HSE06 hybrid DFT run on VO2 (space group I4/m) (remark: doubtful: it includes the strain energy of another functional's geometry) finished: formation energy = -2.50 eV atom⁻¹; vs experimental value: VO2 (P21/c): formation enthalpy = -172 kcal/mol (298 K)
vdW-DF-cx run on ordered BeGe0.5Si0.5As2 (space group I-4) finished: theoretical band gap Eg = 0.59 eV
HSE06 hybrid DFT run on CoAl5 (space group P-3m1), (10-10) surface, 12.1 Å film (remark: doubtful: it includes the strain energy of another functional's geometry) finished: γ_surf = 1.04 J/m²
r2SCAN meta-GGA run on Sc4YN5 (space group I4/m), (100) surface plane, t_film = 10.8 Å finished: ⟨dNN⟩ = 2.161 Å, film thickness measured between the outermost atomic centers = 9.897 Å, minimum distance between any two atoms = 2.002 Å
HSE06 hybrid DFT run on ScYCS (space group P63mc), (11-20) surface plane, t_film = 5.3 Å finished: theoretical band gap Eg = 1.12 eV
r2SCAN+D3(BJ)+SOC run on HfZr4C4N (space group I4/mmm), (110) surface, 9.3 Å film finished: work function φ = 3.48 eV
DFT (PBEsol) run on ordered Cd0.2Hg0.8Se0.4S0.6 (space group C2) finished: ΔE_mix vs. I-4 CdHg4Se5 and I-4 CdHg4S5 = 4.124 meV per atom
r2SCAN+rVV10 run on Sc3As2S (space group Immm), (010) surface plane, t_film = 10.7 Å finished: work function φ = 3.51 eV
r2SCAN meta-GGA run on Co2IrHf2 (space group P4/mbm) finished: D(E) averaged from about 0.2 eV below to about 0.2 eV above EF = 0.757 states/eV per atom
r2SCAN+D3(BJ)-ATM run on SrSiO3 (space group Pm-3m), point defect Sn_{Si}, 1-in-8 replacement finished: theoretical widest band gap in the vicinity of the Fermi level = 3.406 eV, theoretical E_gap (HOMO-LUMO) = 3.406 eV
HSE06 hybrid DFT run on In3MgCa2Sr2 (space group R3m) finished: D(E) averaged from about 0.4 eV below to about 0.4 eV above EF = 0.444 states/eV per atom, shear modulus (VRH average) = 19.51 GPa, isotropic Young's modulus in the Voigt–Reuss–Hill (VRH) scheme = 48.03 GPa, ν_VRH = 0.231, longitudinal sound velocity vl (polycrystalline) = 3.693 km/s, vt (polycrystal) = 2.184 km/s
N12 run on ZrV2B2 (space group I4/mmm), Mo substituting for V, 1 in 10 finished: D(E) averaged from about 0.4 eV below to about 0.4 eV above EF = 0.489 states/eV per atom
DFT-LDA run on TaWN2 (space group Cmc21), (110) surface, 12.2 Å film finished: work function φ = 3.77 eV
GAM run on Cu5AgNi2 (space group Pmm2), (110) surface plane, t_film = 6.2 Å finished: D(E) averaged from about 0.2 eV below to about 0.2 eV above EF = 0.519 states/eV per atom
r2SCAN meta-GGA run on Al5RhCa (space group P4/mmm), point defect Cd_{Al} (12-fold site), 1-in-20 replacement finished: a-axis lattice constant = 4.305 Å, unit-cell edge length c = 6.907 Å, average distance from the dopant site to its 12 nearest neighbors = 3.058 Å, per-atom volume change ΔV/V0 = 0.973 %
mBEEF run on Ti3LiO6 (space group R3), point defect Vac_{Ti} (q = 0) (site 3 of 3), 40-atom supercell finished: total magnetization of the cell = 0.001 Bohr magnetons, largest local magnetic moment (spin contribution) = 0.000 Bohr magnetons
DFT (PBEsol) run on TlHCl2 (space group P21/m), nanosheet, 2-layer finished: conduction band minimum below the vacuum level = 3.57 eV
DFT-LDA run on HgZnS2 (space group P-4m2), Cl substituting for S, 1 in 16 finished: energy of substitution = 0.42 eV
r2SCAN+D3(BJ) run on As2O3 (space group C2) finished: formation energy = -1.23 eV atom⁻¹; vs experimental value: As2O3 (phase not stated): formation enthalpy = -155 kcal/mol (298 K)
r2SCAN meta-GGA run on α-Si3N4 (space group P31c), Au substituting for Si (site 2 of 2), 1 in 12 finished: energy of substitution = 10.27 eV
HSE06 hybrid DFT run on Pb3Mg2S3Se2 (space group C2/m), point defect As_{S} (next to 3 Mg and 3 Pb), 1-in-9 replacement finished: theoretical widest band gap in the vicinity of the Fermi level = 0.726 eV, theoretical E_gap (HOMO-LUMO) = 0.000 eV
r2SCAN+D3(BJ)+SOC run on Ga5AlN3Sb3 (space group Cm), (010) surface, 16.7 Å film (remark: doubtful: it includes the strain energy of another functional's geometry) finished: γ_surf = 0.47 J/m²
HSE06 hybrid DFT run on MnAl6Si2 (space group P-62m), (10-10) surface, 5.9 Å film finished: magnetic moment per atom = 0.25 μB/atom
r2SCAN-L run on L12 Pd3V (remark: not the ground state; doubtful: it includes the strain energy of another functional's geometry) finished: formation energy = -0.19 eV atom⁻¹